Calculated properties

Task: estimate the LDA result for AlPN₂ (space group No. 115).
Answer: density of states within about 0.2 eV of the Fermi energy 0.234 states/eV per atom

Task: estimate the LDA result for ordered In₀.₅Al₀.₅Ag₃ (space group No. 187).
Answer: density of states within about 0.2 eV of the Fermi energy 0.306 states/eV per atom